First-principles data

monoclinic ZrO2 (P21/c), F on O's site next to Ti on Zr's site, charge -1, spin 1, on the O site with 3 Zr at a mean 2.09 Å, about C1 symmetry, nucleus: Ti with 6 O at 2.14 to 2.29 Å and 1 F at 2.20 Å, part of the defect and with the most spin by DD-PBE0 on HSE06 geometries (remark: transition-metal guests' couplings missed their lab check; much of the isotropic part may be the PAW potential's error; the orbital term is left out, and may be large) → ⁴⁷Ti isotropic hyperfine coupling constant 38.8 MHz
tetragonal SrTiO3 (I4/mcm), rhenium substituting for titanium (Re_Ti), charge 0, spin 3/2, about C4h symmetry, nucleus: Ti with 6 O at 1.93 to 1.96 Å, 3.92 Å from the atom with the most spin, mean of 6 alike by DD-PBE0 on HSE06 geometries (remark: hardly checked against measurements for such a metal; much of the isotropic part may be the PAW potential's error; some of the distortion may be the host's own; the orbital term is left out, and may be large) → ⁴⁷Ti isotropic hyperfine coupling constant 1.26 MHz
rutile TiO2, iron substituting for titanium (Fe_Ti), charge -1, spin 5/2, about D2h symmetry, nucleus: Ti with 6 O at 1.92 to 2.00 Å, 2.96 Å from the atom with the most spin, mean of 2 alike by PBEsol on HSE06 geometries (remark: hardly checked against measurements for such a metal) → ⁴⁷Ti isotropic hyperfine coupling constant -0.74 MHz, A_dip(⁴⁷Ti) (A∥ = A_iso + 2A_dip) -0.19 MHz